Simulation summary

VNi (P2/m, #10) | r2SCAN | calculated density: 7.846 g cm⁻³ | nearest-neighbor distance averaged over all atoms: 2.494 Å | unit-cell parameter a: 4.490 Å | unit-cell parameter b: 2.494 Å | c-axis lattice parameter: 6.347 Å | lattice parameter β (conventional cell): 101.7 degrees
Mg2CaI6 (C2/m, #12) | HSE06+D3 | calculated density: 4.155 g cm⁻³ | nearest-neighbor distance averaged over all atoms: 2.944 Å | unit-cell parameter a: 18.74 Å | unit-cell parameter b: 4.259 Å | c-axis lattice parameter: 8.788 Å | lattice parameter β (conventional cell): 104.3 degrees
SrMgCuZn (R3m, #160) | r2SCAN | calculated density: 4.127 g cm⁻³ | nearest-neighbor distance averaged over all atoms: 2.736 Å | unit-cell parameter a: 4.531 Å | c-axis lattice parameter: 16.35 Å | mean Cu-site bond distance (CN = 10): 2.974 Å
TaVIr6Al4 (I4/mmm, #139) | r2SCAN | calculated density: 14.89 g cm⁻³ | nearest-neighbor distance averaged over all atoms: 2.601 Å | unit-cell parameter a: 4.088 Å | c-axis lattice parameter: 19.93 Å | average distance between Ta and its 12 nearest neighbours: 2.799 Å | average distance between V and its 12 nearest neighbours: 2.799 Å
ordered Cd0.75Zn0.25O (P-43m, #215), (110) in-plane biaxial strain of +0.5% | HSE06 | calculated density: 6.387 g cm⁻³ | nearest-neighbor distance averaged over all atoms: 2.073 Å | shortest bond length from O to its first coordination sphere: 1.999 Å | distance from O to its farthest first-shell neighbor: 2.197 Å | lattice strain perpendicular to the (110) planes: -0.566 %
Ag3B (P6322) | r2SCAN | calculated density: 8.964 g cm⁻³ | nearest-neighbor distance averaged over all atoms: 2.210 Å | unit-cell parameter a: 5.216 Å | c-axis lattice parameter: 5.258 Å | mean Ag-site bond distance (CN = 2): 2.210 Å
LiYPtSn (F-43m, #216) | r2SCAN | calculated density: 9.030 g cm⁻³ | nearest-neighbor distance averaged over all atoms: 2.903 Å | unit-cell parameter a: 6.704 Å | mean Y-site bond distance (CN = 8): 2.903 Å
ordered Cd0.5Zn0.25Hg0.25Te (Pm, #6) | HSE06 | calculated density: 6.166 g cm⁻³ | nearest-neighbor distance averaged over all atoms: 2.756 Å | unit-cell parameter a: 7.486 Å | unit-cell parameter b: 4.560 Å | c-axis lattice parameter: 7.900 Å | lattice parameter β (conventional cell): 90.02 degrees